Formula & Space group & Case & Theory & Remark & Result \\
\hline
In$_{2}$Ni$_{3}$PdZr$_{2}$ & P-4m2, #115 & - & DFT (r2SCAN) & - & lattice parameter along the a axis 4.479 Å; c 6.401 Å \\
PbMgS$_{2}$(100) & C2/m, #12 & 5.6 Å thick film & PET-OMat-S (machine-learned potential) & - & surface energy σ 0.11 J m-2 \\
ZnAgSr$_{2}$(110) & P4/mmm, #123 & 10.9 Å thick film & HSE12 & doubtful: it includes the strain energy of another functional's geometry & surface energy σ 0.51 J m-2 \\
Ti3S5Te & P3m1 & neutral S vacancy (site 5 of 5), 36-atom cell & DFT (r2SCAN) & - & average DOS within approximately ±0.4 eV of the Fermi level 0.504 states/eV per atom \\
Sn$_{2}$Pb$_{3}$S$_{2}$Te$_{3}$ & Cm, #8 & Al-for-Sn substitution (next to 3 S and 3 Te), substituted fraction x = 1/6 & hybrid DFT (HSE06) & doubtful: it includes the strain energy of another functional's geometry & substitution energy E$_{sub}$ -0.03 eV \\
Al$_{8}$Cu$_{2}$Ni$_{2}$WRu$_{3}$ & Fmmm, #69 & - & DFT (PBEsol) & - & average DOS within approximately ±0.4 eV of the Fermi level 0.519 states/eV per atom; G$_{H}$ 63.35 GPa; VRH-averaged elastic modulus E 169.7 GPa; highest phonon frequency at q = 0 for the cell used in the calculation 374.0 cm-1; Hill-averaged Poisson ratio 0.339; aggregate compressional wave velocity V$_{P}$ 5.887 km s⁻¹ \\
hexagonal CoMnGe & - & Si-for-Ge substitution, substituted fraction x = 1/12 & DFT (r2SCAN) & - & average DOS within approximately ±0.4 eV of the Fermi level 0.472 states/eV per atom; degree of spin polarisation around E$_{F}$ -9.18 %; net spin magnetisation per cell 51.74 Bohr magnetons; largest local magnetic moment (spin contribution) 3.660 Bohr magnetons \\
AlZnCuPd & P4mm, #99 & In-for-Zn substitution, substituted fraction x = 1/8 & r2SCAN-L & - & average DOS within approximately ±0.4 eV of the Fermi level 0.277 states/eV per atom \\
FeK$_{3}$O$_{2}$ & P4$_{1}$2$_{1}$2, #92 & - & GW (G0W0@r2SCAN) & - & calculated maximum bandgap in the neighbourhood of the Fermi energy 2.630 eV; calculated energy gap between occupied and unoccupied states 2.630 eV \\
ZrPbSc$_{2}$O$_{6}$ & R3, #146 & neutral Sc vacancy defect (site 2 of 2), calculated in a cell of 70 atoms & DD-RSH-CAM & - & calculated energy gap between occupied and unoccupied states 2.253 eV; net spin magnetisation per cell 1 Bohr magnetons; largest local magnetic moment (spin contribution) 0.254 Bohr magnetons \\
ScGeTaO$_{6}$ & P4$_{2}$nm, #102 & - & DFT (PBEsol) & - & c$_{13}$ 143.0 GPa; c$_{33}$ 466.9 GPa; c$_{44}$ 99.36 GPa; Hill-averaged Poisson ratio 0.286; aggregate compressional wave velocity V$_{P}$ 7.338 km s⁻¹; speed of sound (shear waves, polycrystal) 4.017 km s⁻¹ \\
SrGeSe$_{3}$ & C2/m, #12 & neutral Ge on the Sr site, 30-site supercell, all Δμ = 0 relative to the elemental phases & DFT (r2SCAN) & - & ΔE$_{f}$ 4.68 eV \\